Calculated properties

| formula | space group | system | theory | remark | result |
|---|---|---|---|---|---|
| Ga6N3P2As | Pm | Cd on the Ga site (site 4 of 6), 1/12 substitution | LDA | - | electronic density of states near the Fermi level (within about 0.4 eV) 0.084 states/eV per atom |
| TiTa3V8 | P3m1 | neutral Ta vacancy (next to 1 Ta, 3 Ti and 12 V), 36-atom cell, from the pure elements | PET-OMat-S (machine-learned potential) | - | formation energy E_f 4.92 eV |
| In4TlI5 | Immm | - | MACE-MPA-0 (machine-learned potential) | without LO-TO splitting | maximum zone-center phonon frequency (no LO-TO splitting) 85 cm^-1 |
| PdIrHf2 | C2/m | (001) slab, thickness t = 19.9 Å | PBEsol | - | electronic density of states near the Fermi level (within about 0.2 eV) 0.678 states/eV per atom |
| Ga2InBaGe | C2 | (100) slab, thickness t = 7.2 Å | AM05 | doubtful: it includes the strain energy of another functional's geometry | surface energy σ 0.51 J/m² |
| IrV2WO8 | Imm2 | (100) slab, thickness t = 9.8 Å | vdW-DF-C09 | doubtful: it includes the strain energy of another functional's geometry | surface energy σ 1.43 J/m² |
| Ga2NiCo2IrMn2 | P-4m2 | - | r2SCAN | - | cell volume per atom 12.4 Å3/atom |
| Ga4SiO8 | C2/m | (001) slab, thickness t = 15.1 Å | r2SCAN+D4 | - | IP 6.96 eV |
| CuAsF5 | C2/c | two-dimensional structure, 1 monolayer | r2SCAN+D4 | not the ground state; doubtful | electron effective mass 1.82 m_0 |
| Ni2La2GeSi | P4mm | As on the Si site, 1/4 substitution | PET-OMAD-S (machine-learned potential) | - | energy of substitution -0.74 eV |
| In2PdPt2Zr3Mg | Cm | neutral Zr monovacancy (13-fold site), pure-element reservoirs, 27-atom supercell | PBEsol | - | formation energy E_f 2.71 eV |
| BiRaO2I | Cmcm | - | PET-MAD-S 1.6 (machine-learned potential) | without LO-TO splitting | maximum zone-center phonon frequency (no LO-TO splitting) 517 cm^-1 |
| Al4AgAu3La2 | P-4m2 | neutral Au monovacancy (5-fold site), cell size N_atoms = 30 | MS-PBEl | - | electronic density of states near the Fermi level (within about 0.4 eV) 0.565 states/eV per atom |
| NbTaC | Pmc21 | - | PBEsol | - | cell volume per atom 13.7 Å3/atom |
| IrKCs2F6 | Fm-3m | Cd on the Ir site, 1/4 substitution | r2SCAN | - | a 9.197 Å; average distance from the dopant site to its 6 nearest neighbors 2.198 Å; atomic volume change ΔΩ/Ω0 3.232 % |
| AgPd5Sc4 | P4/mmm | (110) slab, thickness t = 9.3 Å | rev-vdW-DF2 | doubtful: it includes the strain energy of another functional's geometry | surface energy σ 1.37 J/m² |